First-principles data

ZrNp₃Rb₃Se₈ (R3̄m) by r²SCAN+rVV10 => effective mass of holes in the a–b plane 0.83 m_0
HgNa₂F₄ (I4₁/amd) by DFT (r2SCAN) => effective mass of holes in the a–b plane 1.6 m_0
Rb3LiNp2S6 (C2/m) by r²SCAN+rVV10 => hole effective mass along the b axis 12 m_0, mh at 15° to the (100) plane normal 20 m_0
GdPrH₂Br₄ (P6̄m2) by r²SCAN+rVV10 => effective mass of holes in the a–b plane 2.3 m_0, mh* (∥ c) 2.6 m_0